Simulation summary

a-GaZnO (Ga:Zn = 5:1), O atom (bonded to 2 Ga and 1 Zn; 3.06 Å from the defect) at an O vacancy holding one H (charge -1; as H on metal; the missing O was bonded to 3 Ga; nearest metals Ga at 1.5 Å, Ga at 1.7 Å, Ga at 1.9 Å, Ga at 3.3 Å and Ga at 3.5 Å)
functional: r²SCAN
remark: such values missed their lab check; a learned potential made the glass; metals trap two of the electrons, and in HSE06 such forms are almost never as stable as charge +1
quadrupole coupling C_Q of ¹⁷O: 5.18 MHz
field-gradient asymmetry η: 0.32

the aqueous cleavage of the P-O bond of PO(OH)2-OSi(OH)3 (a cluster model of phosphosilicate glass) by water, 3 further explicit waters, in pure water, associative path
functional: r2SCAN-D4/SMD//B3LYP-D4
remark: this method missed its lab check; in ωB97M-V/SMD it lies below a neighboring minimum, so is no barrier from that side
Gibbs energy of the second transition state relative to the separated reactants (H transfer, 25 °C): 81.3 kJ/mol

LuOs2Si2 (space group I4/mmm, No. 139), (100) surface orientation, in-plane transport direction orthogonal to [010], no grain boundaries, purely diffuse surface scattering
functional: r2SCAN + a Boltzmann size-effect model
remark: not checked against measurements; its bulk resistivity comes from a calculation that missed its lab check
thin-film resistivity at 295 K (5 nm thick): 24.9 μΩ cm
thin-film resistivity at 295 K (10 nm thick): 21.1 μΩ cm
thin-film resistivity at 295 K (20 nm thick): 19.1 μΩ cm

Rh(Me-amd)(CO)2/NH3/H2 thermal ALD process for Rh on Rh(111), doses: 10 Pa for 2 s then 100 Pa for 10 s then 100 Pa for 10 s, with 5 s purges, Me-amd: N,N'-dimethylacetamidinate
functional: a mean-field microkinetic model on rev-vdW-DF2 (worse than guessing on published processes)
remark: this model missed its lab check; the model has no sink for the precursor's carbon, so any that stays limits growth; no growth of Rh; that may be false, as this functional puts deposition too far uphill
net Rh growth per cycle (100 °C): 0.00 atoms/nm²
net Rh growth per cycle (200 °C): 0.013 atoms/nm²

near-interface H-decorated C_Si defect in the polar-face SiO2/4H-SiC stack, 4H-SiC(0001) Si-face/SiO2, interface no. 1, 3.2 Å on the semiconductor side
functional: TASK
remark: one site in one model; the passivant doesn't stay bonded at the defect; the same calculation in HSE06 missed its lab check
transition level above valence band of 4H-SiC (+1/0): 1.23 eV
transition level above valence band of 4H-SiC (0/-1): 1.96 eV

S-substituted InP (F-43m, P-site dopant fraction 6.25%, dopant concentration 1.2×10²¹ cm⁻³), regular array of uncharged dopant atoms, r2SCAN+rVV10-optimized cell of the undoped host, spin-orbit effects omitted
functional: LAK on r2SCAN geometries
remark: the same calculation in HSE06 missed its lab check
rise of the absorption edge (undoped host with as many electrons in rigid bands): 1.008 eV
optical effective mass (undoped host with as many electrons in rigid bands): 0.326 m_e
unscreened plasma energy (undoped host with as many electrons in rigid bands): 2.28 eV

diffusion of titanium along the Σ5 (310)[001] symmetrical tilt grain boundary in body-centered cubic molybdenum
functional: r²SCAN
remark: this method missed its lab check
energy of the substitutional Ti above the most stable state of Ti there: 0.00 eV
energy of the pair of substitutional Ti and a vacancy on Mo sites above the most stable state of Ti there: 1.82 eV
energy of the Ti interstitial or interstitialcy above the most stable state of Ti there: 2.17 eV

antipolar orthorhombic (Pbca) ZrO2 with Y on 12.5% of the cation sites and compensating vacancies on 3.12% of the O sites, with the dopants filling adjacent cation planes in turn, normal to the polar phase's c axis, unstrained Zr28Y4O62 supercell
functional: r2SCAN+rVV10
mean Bader charge of Y: 2.25 e
mean Bader charge of Zr: 2.68 e
mean Bader charge of O: -1.36 e

lone platinum (Pt) atom on free-standing pristine monolayer 1H-MoS2, lattice stretched 4% in both in-plane directions, at the top of the penetration barrier
functional: r2SCAN+rVV10
deformation energy of the sheet: 5.46 eV

diamond cubic Si (space group Fd-3m, No. 227), Pt_Si-As_Si associate, charge 0, spin 1/2, about Cs symmetry, nucleus: Si with 3 Si at 2.34 to 2.36 Å and 1 As at 2.38 Å, 3.88 Å from the atom with the most spin, mean of 2 alike
functional: PBEsol on HSE06 geometries
remark: the isotropic part lacks core polarization
isotropic ²⁹Si hyperfine coupling a: -10.4 MHz
axial ²⁹Si hyperfine coupling b (A∥ = a + 2b): -1.56 MHz

low-density a-InGaZnO4 (ρ = 4.75 g/cm³), Zn atom (bonded to 4 O; 3.62 Å from the defect) at an O vacancy (charge 0; the missing O was bonded to 2 In and 1 Zn; nearest metals In at 2.1 Å, In at 2.2 Å, Zn at 2.5 Å, Zn at 2.8 Å and Zn at 3.6 Å)
functional: r²SCAN
remark: such values missed their lab check; a learned potential made the glass
quadrupole coupling C_Q of ⁶⁷Zn: 15.3 MHz
field-gradient asymmetry η: 0.59

the gas-phase dissociative ionization e⁻ + TeOF4 → TeOF3 + F⁺ + 2 e⁻
functional: PBE0-D3(BJ)//ωB97X-D3(BJ)
remark: not checked against measurements
thermochemical threshold energy at 0 K: 20.38 eV